Computed values

Calculations on TiPtCu2 (space group P4/mmm) (on the lattice of HfPtCu2) with r²SCAN yield a mean distance to the nearest neighbour of 2.714 Å and a mean distance from the Ti site to its 12 nearest neighbours of 2.773 Å. With r²SCAN, we obtain for PbGe2Si2 (space group R3m) (on the lattice of SnGe2Si2) a mean distance to the nearest neighbour of 2.428 Å and a mean distance from the Pb site to its 4 nearest neighbours of 2.587 Å. Calculations on MgZn3Se3Te (space group Pmm2, no. 25) (with the lattice vectors of CdZn3Se3Te) with HSE yield a mean distance to the nearest neighbour of 2.540 Å and a mean distance from the Mg site to its 4 nearest neighbours of 2.592 Å. Calculations on InAl4N3As2 (space group R3m, no. 160) (with the lattice vectors of InGa4N3As2) with r²SCAN yield a mean distance to the nearest neighbour of 2.035 Å and a mean distance from the Al site to its first shell of neighbours of 2.052 Å. Calculations on Al2AsSb (space group P3m1, no. 156) ((10-10) biaxial strain, ε_∥ = -3.6%, ε_⊥ = 0) with GGA-PBEsol yield a mean distance to the nearest neighbour of 2.458 Å, a shortest distance from Sb to its first shell of neighbours of 2.558 Å and a longest distance from Sb to its first shell of neighbours of 2.593 Å. With r²SCAN, we obtain for AgCu2PS4 (space group Pmn21, no. 31) (under uniaxial strain of +2.4% in the [010] direction, other dimensions fixed) a mean distance to the nearest neighbour of 2.195 Å, a shortest distance from Cu to its first shell of neighbours of 2.296 Å and a longest distance from Cu to its first shell of neighbours of 2.333 Å. Calculations on CoCuAg8 (space group Cmmm, no. 65) (with the lattice vectors of CoCuPt8) with r²SCAN yield a mean distance to the nearest neighbour of 2.676 Å and a mean distance from the Ag site to its 12 nearest neighbours of 2.764 Å. With HSE, we obtain for hexagonal diamond Si (space group P63/mmc) (+1.5% shear strain between [1-100] and [0001]) a mean distance to the nearest neighbour of 2.347 Å, a shortest distance from Si to its first shell of neighbours of 2.346 Å and a longest distance from Si to its first shell of neighbours of 2.369 Å.